TaCl5 on the clean Ta-terminated (0001) surface of θ-TaN, coverage 1.12 per nm², reacted: split into TaCl3 (on Ta) and 2 × Cl (on Ta), 2 Ta-Cl bonds opened by rev-vdW-DF2 (remark: the same calculation in r2SCAN+rVV10 missed its lab check; the surface is metastable, as it has a lower form; other products may be lower) => ΔE_ads, reactive, from the gas phase (exothermic < 0) -6.64 eV
CO2/GaN(0001) with OH and H2O on the top-layer Ga atoms in a 3:1 ratio, coverage 0.95 per nm², reacted: CHO3 (with OH from the surface, on Ga) by r2SCAN+rVV10 (remark: not checked against measurements; the slab has an unscreened polarization field; the surface is metastable, as it has a lower form; other products may be lower) => ΔE_ads, reactive, from the gas phase (exothermic < 0) -0.53 eV
acetylacetone (enol) adsorbed on bare tetragonal SrTiO3(001), SrO-ended, coverage 0.83 per nm², reacted: split into C5H7O2 (on Sr) and H (on O), 1 O-H bond opened by RPBE-D3//r2SCAN+rVV10 (remark: the real surface's reconstruction is left out; other products may be lower) => ΔE_ads, reactive, from the gas phase (exothermic < 0) -2.27 eV
MoO2Cl2/Si(111):OH, with each top-layer Si bonded to a single OH, coverage 0.87 per nm², reacted: split into MoOCl2 (on O) and O (on Si), 1 Mo-O bond opened by HSE06-D3//r2SCAN+rVV10 (remark: not checked against measurements; an idealized termination; other products may be lower) => ΔE_ads, reactive, from the gas phase (exothermic < 0) -2.15 eV
atomic N on OCH3-covered α-cristobalite SiO2(101) (4.9 per nm²), coverage 0.61 per nm², reacted: NH2 (with H2 from the surface, on C) by r2SCAN+rVV10 (remark: not checked against measurements; other products may be lower) => ΔE_ads, reactive, from the gas phase (exothermic < 0) -3.38 eV
O3 adsorbed on bare Re(0001), coverage 0.95 per nm², reacted: split into 3 × O (on Re), 2 O-O bonds opened by vdW-DF2 (remark: the same calculation in r2SCAN+rVV10 missed its lab check; other products may be lower) => ΔE_ads, reactive, from the gas phase (exothermic < 0) -11.70 eV
SiHMe3 adsorbed on hydroxylated bixbyite In2O3(111), with 3.4 bridging OH per nm², coverage 0.56 per nm², reacted: split into SiC3H9 (on O) and H (on O), 1 Si-H bond opened by RPBE-D3//r2SCAN+rVV10 (remark: not checked against measurements; electrons probably enter the slab's conduction band, so it's sensitive to the cell and method; other products may be lower) => ΔE_ads, reactive, from the gas phase (exothermic < 0) -1.43 eV
MoCl5 adsorbed on the hydroxylated monoclinic HfO2 (001) surface (7.6 bridging OH/nm²), coverage 0.95 per nm², reacted: split into MoCl4 (on Hf and O) and Cl (on Hf), 1 Mo-Cl bond opened by RPBE-D3//r2SCAN+rVV10 (remark: not checked against measurements; other products may be lower) => ΔE_ads, reactive, from the gas phase (exothermic < 0) -1.72 eV